Crystal; System; Theory; Result
layered hexagonal polymorph of GaN (kept unbuckled) with scandium on 50% of all metal sites (those of one basal plane filled before the adjacent plane is started); stress-free, Ga24Sc24N48 cell; r2SCAN+rVV10; "effective number of nearest neighbors of Sc 4.7; mean bond length at Sc sites 2.113 angstrom; effective number of nearest neighbors of Ga 4.9; mean bond length at Ga sites 2.084 angstrom; effective number of nearest neighbors of N 4.8; mean bond length at N sites 2.098 angstrom"
monoclinic (P21/c) ZrO2 with Sc on 6.25% of the cation sites and F on 3.12% of the anion sites; stress-free, one quasi-random Zr30Sc2O62F2 cell; r2SCAN+rVV10; "effective number of nearest neighbors of Sc 6.8; mean bond length at Sc sites 2.147 angstrom; effective number of nearest neighbors of Zr 6.7; mean bond length at Zr sites 2.140 angstrom; effective number of nearest neighbors of O 3.5; mean bond length at O sites 2.140 angstrom"